GeTiO3 (space group Amm2) / DFT (LDA) / average volume per atom 12 Å^3/atom